Calculations on the Si self-interstitial (Si_i) in silicon (charge -1, spin 1/2, about C2v symmetry, nucleus: Si with 4 Si at 2.36 Å, 5.37 Å from the atom with the most spin, mean of 4 alike) with HSE06 (remark: probably depends on the cell's size; sensitive to the k-mesh; the isotropic part lacks core polarization) yield a principal ²⁹Si hyperfine value (smallest in size) of -6.52 MHz, a principal ²⁹Si hyperfine value (middle in size) of -6.74 MHz and a principal ²⁹Si hyperfine value (largest in size) of -7.22 MHz.